We ran GGA-PBEsol on tetragonal SnGa8 (101) (space group I4/mmm, tetragonal) (8.0-Å-thick slab) and found that its E_vac − E_F is 4.20 eV.
When tetragonal Ta2ZrHfSi2 (100) (space group I4mm, tetragonal) (9.5-Å-thick slab) is calculated with BEEF-vdW, the E_vac − E_F is 4.25 eV.
We ran MS1 on a slab model of the (001) surface of Cr2W (≈13-Å-thick layer) (remark: doubtful) and found that its E_vac − E_F is 3.67 eV.
We ran HISS on orthorhombic CuCaO2 (110) (space group Cmmm, orthorhombic) (13.5-Å-thick slab) and found that its E_vac − E_F is 6.71 eV.
When the (10-10) surface of TiNi2Si6 (space group P-3m1) (6.4 Å film) is calculated with TM, the E_vac − E_F is 4.85 eV.
When the (11-20) surface of Ir3Co (space group P-6m2) (5.4 Å film) is calculated with optB88-vdW, the E_vac − E_F is 4.63 eV.
When the (10-10) surface of Ti2ZnAl3 (space group P63/mmc) (13.3 Å film) is calculated with GGA-PBEsol, the E_vac − E_F is 4.19 eV.
When rhombohedral MoWTi2C4 (11-20) (space group R3m, rhombohedral) (7.6-Å-thick slab) is calculated with HSE, the E_vac − E_F is 3.90 eV.
When the (110) surface of RhZnSn (space group F-43m) (6.4 Å film) is calculated with HISS, the E_vac − E_F is 4.47 eV.
We ran r2SCAN+SOC on the (110) surface of AuZn2Ga (space group P4/mmm) (4.9 Å film) and found that its E_vac − E_F is 4.43 eV.
We ran r²SCAN on the (10-10) surface of Hf2GaN (space group P63/mmc) (5.5 Å film) and found that its E_vac − E_F is 4.24 eV.
We ran GGA-PBEsol on tetragonal SnTiZr (101) (space group P4/nmm, tetragonal) (10.6-Å-thick slab) and found that its E_vac − E_F is 3.02 eV.
We ran GGA-PBEsol on the (101) surface of LaYAu4 (space group P4/mmm) (10.4 Å film) and found that its E_vac − E_F is 4.34 eV.
We ran SCAN+rVV10 on a (001) film of NiHfAs2 (about 13 Å thick (on the ordered crystal's own axes), with Sb for the outermost As) and found that its E_vac − E_F is 4.58 eV.
We ran HISS+SOC on orthorhombic CuPd2La2 (100) (space group Immm, orthorhombic) (9.1-Å-thick slab) and found that its E_vac − E_F is 2.95 eV.
When tetragonal PdNbTiHf (110) (space group P4mm, tetragonal) (6.9-Å-thick slab) is calculated with MVS, the E_vac − E_F is 4.23 eV.
When trigonal In3NiPd (10-10) (space group P-3m1, trigonal) (15.4-Å-thick slab) is calculated with r²SCAN, the E_vac − E_F is 4.46 eV.
We ran HISS on the (11-20) surface of Y4SnC2Bi (space group P-6m2) (9.0 Å film) and found that its E_vac − E_F is 2.59 eV.
When tetragonal Al3Ru2Mg (101) (space group P4/mmm, tetragonal) (11.7-Å-thick slab) is calculated with rev-vdW-DF2, the E_vac − E_F is 4.19 eV.
We ran N12 on cubic WLuBa2O6 (110) (space group Fm-3m, cubic) (5.9-Å-thick slab) and found that its E_vac − E_F is 3.22 eV.
When a niobium substitutional on zirconium in a sheet of TiZrI4 (1 out of 6) is calculated with GGA-PBEsol, the E_vac − E_F is 3.84 eV.
We ran GGA-PBEsol on tetragonal ZnPt2TiLa (100) (space group I-4m2, tetragonal) (8.1-Å-thick slab) and found that its E_vac − E_F is 3.71 eV.
When monoclinic Mo3W2Nb2 (001) (space group C2/m, monoclinic) (7.0-Å-thick slab) is calculated with HSE, the E_vac − E_F is 3.83 eV.
When tetragonal Mo4W2Nb (110) (space group I4mm, tetragonal) (11.1-Å-thick slab) is calculated with r²SCAN, the E_vac − E_F is 4.54 eV.